Simulation summary

Sc₄BiSi₂O₄(105) surface [I4/mmm] was studied in r²SCAN, where its E_surf equals 0.89 J m⁻².

The (100) surface of CsRbMgCd2Te4 [Ima2] was studied in r2SCAN+rVV10, where its E_surf equals 0.28 J m⁻².

Within r²SCAN, the (100) surface of Cu3ScS4 [I-42m] is found to have an E_surf of 0.43 J m⁻².

The (210) surface of Bi2O3 [Pbca] was studied in r2SCAN+rVV10, where its E_surf equals 0.34 J m⁻².